Computed values

At the r²SCAN level, hexagonal Mn3Sn [P63/mmc, #194] shows a formation energy from the elements of 0.0 eV atom⁻¹. According to PBEsol, Ir2AgZn3 [Cmmm, #65] (remark: without LO-TO splitting) has a highest optical phonon frequency at Γ of 231 cm-1. According to HISS+SOC, SrLiAs [P-6m2, #187] has an average electron effective mass of 0.69 m0. According to r2SCAN+D3(BJ), Gd2In2Se5S [Cm, #8] has an average electron effective mass of 0.17 m0. At the r²SCAN level, Hf4CN3 [Cmmm, #65] shows a Debye temperature (elastic) of 536.9 K. According to r²SCAN, Nb2W [I4/mmm, #139] has a density of electronic states g(E) within roughly 0.2 eV on either side of the Fermi level of 0.972 states/eV per atom and a Fermi velocity averaged over the Fermi surface of 5.341 10⁵ m/s. According to LDA, Ir3NiSi2 [P-4m2, #115] has a mean atomic volume of 14 Å³/atom. At the PET-OMat-S (machine-learned potential) level, GaAl4N2As3 [I-4m2, #119] shows a bulk modulus K of 94 GPa. According to PBEsol, K4Na2AsP [P-6m2, #187] (remark: without LO-TO splitting) has a highest optical phonon frequency at Γ of 171 cm-1. According to PBEsol, Mg4HgSe2Te3 [Imm2, #44] has a harmonic mean of the directional hole effective masses of 0.376 m0, a Hill-averaged shear modulus G_H of 12.82 GPa, an isotropic Young's modulus in the Voigt–Reuss–Hill (VRH) scheme of 34.83 GPa, a ν_H of 0.358 and a longitudinal sound velocity v_l (polycrystalline) of 3.567 km s⁻¹. At the PBEsol level, Pb2Ge2PAs3 [C2] shows a crystallographic density D_x of 6.855 g/cm³, a mean nearest-neighbor separation of 2.495 Å, a lattice constant a of 10.44 Å, a unit cell dimension b of 7.023 Å, a unit-cell parameter c of 6.957 Å and a β (conventional cell) of 129.2 deg. At the MS-B86bl level, InSbO3 [R3m, #160] (under 6 GPa) shows a mean atomic volume of 15 Å³/atom. At the HSE06 level, β-PbO2 [P42/mnm, #136] ((100) in-plane biaxial strain of +2.4%) (remark: doubtful: the gap is so narrow that the bands may be crossed or inverted) shows a calculated band gap E_g of 0.1 eV. Experiment gives unstrained PbO2 (β, P42/mnm) an optical gap of 1.7 eV. According to LDA, VCu [Cmmm] has a density of electronic states g(E) within roughly 0.2 eV on either side of the Fermi level of 1.073 states/eV per atom and a Fermi velocity averaged over the Fermi surface of 2.734 10⁵ m/s. According to HSE06, SrGa2Ge2O8 [P-3] has a calculated band gap E_g of 4.9 eV. According to LDA, BeAl2Te3Se [P1, #1] (uniaxial strain ∥ [100]: +1.5%) has a mean atomic volume of 26 Å³/atom. According to HSE06, BaC2 [C2/c, #15] has a calculated band gap E_g of 3.3 eV. At the PET-OMat-S (machine-learned potential) level, Mg2Os2P [P4/mbm] shows a bulk modulus K of 144 GPa. According to r²SCAN, Ba2SrPbPt2O6 [Cm, #8] ((010) in-plane biaxial strain of +1.6%) has a calculated band gap E_g of 0.8 eV. According to r2SCAN+D3(BJ)-ATM, CdGa4P4Te [R3m] has a formation energy from the elements of -0.4 eV atom⁻¹. According to PBEsol, MgLaRhGe2 [I-4m2, #119] has a density of electronic states g(E) within roughly 0.2 eV on either side of the Fermi level of 0.434 states/eV per atom, a Hill-averaged shear modulus G_H of 55.98 GPa, an isotropic Young's modulus in the Voigt–Reuss–Hill (VRH) scheme of 142.1 GPa, a c11 of 153.0 GPa, a c12 of 77.65 GPa and a c13 of 71.13 GPa. According to PBEsol, LuAgSeTe [R-3m, #166] has a mean atomic volume of 25 Å³/atom. At the HSE06 level, Al2B2P3As [P3m1, #156] shows a calculated direct band gap of 1.000 eV. At the r²SCAN level, 4H-SiC [P63mc] (started as P63mc) shows a Hill-averaged shear modulus G_H of 203.7 GPa, an isotropic Young's modulus in the Voigt–Reuss–Hill (VRH) scheme of 470.7 GPa, a c11 of 527.9 GPa, a c12 of 108.6 GPa and a c13 of 49.36 GPa. As measured, SiC (P63mc) has a Young's modulus of 440 GPa (4-layer polytype, ceramic, mixed 4H/6H, powder with 0.22 wt% O, 3.19 g/cm3), a C11 of 502 GPa (hexagonal (4H, 6H), single crystal, one value given for both 4H and 6H), a C12 of 95 GPa (hexagonal (4H, 6H), single crystal, one value given for both 4H and 6H) and a C13 of 56 GPa (hexagonal (4H, 6H), single crystal, one value given for both 4H and 6H). As measured, SiC (phase not stated) has a shear modulus of 170 GPa (polycrystal, 298 K).